Computed values

[DD-PBE0 on HSE06 geometries] diamond cubic silicon (Fd-3m), gallium–manganese defect pair (Ga_Si–Mn_i), charge +1, spin 5/2, about C3v symmetry, nucleus: Si with 4 Si at 2.34 to 2.42 Å and 1 Mn at 2.52 Å, 2.52 Å from the atom with the most spin, mean of 3 alike: net spin on the atom (in its Voronoi cell) = 0.065 electrons
[PBEsol on HSE06 geometries] zinc-blende GaAs (F-43m), Se on As's site next to a vacancy of Ga, charge 0, spin 1, about Cs symmetry, nucleus: Ga with 4 As at 2.44 to 2.47 Å, 2.44 Å from the atom with the most spin, mean of 2 alike (remark: the ground state is unsure): net spin on the atom (in its Voronoi cell) = 0.015 electrons
[PBEsol on HSE06 geometries] diamond-cubic germanium, cobalt substitutional, at the measured lattice, charge -2, spin 3/2, about Td symmetry, nucleus: Ge with 4 Ge at 2.45 to 2.46 Å, 8.01 Å from the atom with the most spin, mean of 12 alike: net spin on the atom (in its Voronoi cell) = 0.011 electrons
[r2SCAN on HSE06 geometries] 4H-silicon carbide, vanadium-for-silicon substitution complexed with a carbon-site vacancy, 4H polytype, charge +1, spin 1, on the hexagonal site of C and the hexagonal site of Si, about C3v symmetry, nucleus: Si with 4 C at 1.88 to 1.89 Å, 3.28 Å from the atom with the most spin, mean of 3 alike: net spin on the atom (in its Voronoi cell) = 0.005 electrons
[DD-PBE0 on HSE06 geometries] monoclinic zirconia, scandium-for-zirconium substitution, charge +1, spin 1, about C1 symmetry, nucleus: Sc with 7 O at 2.10 to 2.22 Å, part of the defect, 2.16 Å from the atom with the most spin (remark: a lower, rearranged state exists): net spin on the atom (in its Voronoi cell) = -0.015 electrons
[r2SCAN on HSE06 geometries] diamond (carbon), lithium substitutional, charge 0, spin 3/2, about C3v symmetry, nucleus: C with 3 C at 1.49 Å and 1 Li at 1.78 Å, 2.93 Å from the atom with the most spin, mean of 3 alike: net spin on the atom (in its Voronoi cell) = 0.428 electrons
[r2SCAN on HSE06 geometries] HZO (HfZrO4) (Pc), gallium–hydrogen defect pair (Ga_Hf–H_i), polar orthorhombic phase, Hf and Zr in alternate (001) planes, charge +1, spin 1/2, about C1 symmetry, nucleus: Hf with 7 O at 2.09 to 2.29 Å, 3.49 Å from the atom with the most spin (remark: a lower, rearranged state exists): net spin on the atom (in its Voronoi cell) = -0.004 electrons
[r2SCAN on HSE06 geometries] A-type lanthanum oxide, fluorine–germanium defect pair (F_O–Ge_La), charge -1, spin 1/2, on the O site with 4 La at a mean 2.39 Å, about C1 symmetry, nucleus: Ge with 2 O at 1.93 to 1.99 Å and 1 La at 3.24 Å, part of the defect and with the most spin (remark: this charge is never the stable one): net spin on the atom (in its Voronoi cell) = 0.479 electrons